Within r2SCAN+rVV10, LaCmCl6 in P-6 is found to have a density of states effective mass for electrons of 42 m₀, a Nc at 300 K of 6.9e+21 cm^-3, a gap to the next-higher conduction band in the same spin channel of 0.00 eV, a valence-band hole effective mass of 4.2 m₀, a density of states effective mass of holes of 7.6 m₀ and an effective density of states in the valence band at 300 K of 5.2e+20 cm^-3. Nb2TiP in Cmcm was studied in r²SCAN, where its V/N equals 16.4 A^3/atom. Within r²SCAN, NaSi2BO6 in C2/c is found to have an electron mass 12° off the c-axis of 0.51 m₀, an electron effective mass along b of 0.54 m₀ and a CB effective mass me* at 12° from the a* direction of 0.58 m₀. Sn2Cr7Ga2Zn2Ba2O22 in P-3m1 was studied in r2SCAN+U, where its n(Sn 5p) per atom summed over filled states equals 0.9, its band center ε_5p − EF of occupied Sn states equals -4.90 eV, its n(O 2p) per atom summed over filled states equals 5.1 and its band center ε_2p − EF of occupied O states equals -3.66 eV. LuBr2Cl in C2 was studied in r2SCAN with spin–orbit coupling, where its energy separation of the spin-split valence bands equals 0.00 meV, its valence-band spin-splitting coefficient α equals 0.06 eV Å and its spin splitting of the conduction band equals 0.00 meV. Within r²SCAN, Ta2Ca4O9 in P2_1/c is found to have a hole effective mass along the a axis of 8.7 m₀, a hole effective mass perpendicular to the ab plane of 17 m₀ and a m*h,b of 18 m₀. Co5Fe2 in R-3m was studied in r²SCAN, where its local magnetic moment on Fe equals 2.93 μ_B. PuPaCsO6 in Imma was studied in r²SCAN, where its V/N equals 19.5 A^3/atom.